Computed values

DFT-r2SCAN gives Si: silicon with 1 As added and 3 Si removed, in charge state −2, structure b84e03 a ΔE vs. initial structure of -0.68 eV.

DFT-r2SCAN predicts that HfO2: monoclinic HfO2 with 2 C and 1 N added, and 1 O removed, in charge state +1, structure fdbbdf has a ΔE vs. initial structure of -1.98 eV.

PBEsol gives SiO2: α-quartz with 1 B and 2 N added, and 1 O and 1 Si removed, structure 176fb2 a ΔE vs. initial structure of -1.67 eV.

DFT-r2SCAN gives CdTe: CdTe with 1 In and 1 P added, and 1 Cd and 2 Te removed, in charge state −2, structure 01c568 a ΔE vs. initial structure of 0.02 eV.

PBEsol predicts that Al2O3: the α-Al2O3(0001) surface with 1 C, 1 F, 1 O and 1 H added, structure 31df5c has a ΔE vs. initial structure of -0.47 eV.

PBEsol gives MgO: MgO with 3 N added, in charge state +1, structure 6f0f87 a ΔE vs. initial structure of -0.67 eV.

PBEsol predicts that SiC: 4H-SiC with 2 O and 1 H added, structure 263493 has a ΔE vs. initial structure of -1.06 eV.

PBEsol predicts that TiN: the TiN(001) surface with 2 Cl and 1 H added, and 1 Ti removed, structure 73894f has a ΔE vs. initial structure of -0.03 eV.

PBEsol predicts that InP: the InP(110) surface with 2 O and 4 H added, and 1 P removed, structure 422d22 has a ΔE vs. initial structure of -1.89 eV.

DFT-r2SCAN predicts that Ru: the Ru(0001) surface with 4 Cl added, structure 1875dd has a ΔE vs. initial structure of -2.97 eV.

PBEsol predicts that Ge: germanium with 1 B and 1 N added, and 3 Ge removed, in charge state −1, structure f1b60a has a ΔE vs. initial structure of 0.08 eV.

PBEsol gives the (10−10) surface of GaN after addition of 4 Mg and removal of 3 Ga (geometry 991544) a ΔE vs. initial structure of 0.02 eV.

PBEsol gives Cu: the Cu(111) surface with 1 F and 2 S added, structure 42935e a ΔE vs. initial structure of -0.29 eV.

DFT-r2SCAN gives C: diamond with 1 Si added and 2 C removed, structure d29ce4 a ΔE vs. initial structure of -4.58 eV.

PBEsol predicts that MoS2: monolayer MoS2 with 3 O and 1 Si added, structure f7639e has a ΔE vs. initial structure of -0.45 eV.